Formula	Symmetry	Case	Method	Remark	a_iso(²⁷Al) [MHz]	Axial part b of the aluminum-27 hyperfine interaction (A∥ = A_iso + 2b) [MHz]
corundum (aluminum oxide)	-	Zn_Al-Cu_i pair, charge +1, spin 1/2, about C1 symmetry, nucleus: Al with 6 O at 1.83 to 1.97 Å and 1 Cu at 2.28 Å, 2.28 Å from the atom with the most spin	r²SCAN on HSE06 geometries	the isotropic part lacks core polarization	-5.00	0.83
wurtzite aluminum nitride	P63mc	Ca_Al-V_N pair, charge +1, spin 1/2, about Cs symmetry, nucleus: Al with 4 N at 1.87 to 1.93 Å, 2.97 Å from the atom with the most spin, mean of 2 alike	HSE06	the isotropic part lacks core polarization	7.68	0.52